Computed values

C20H17NO8S2 [P1] by r2SCAN+rVV10 -> electron effective mass at 2° from the b axis 9.5 m_0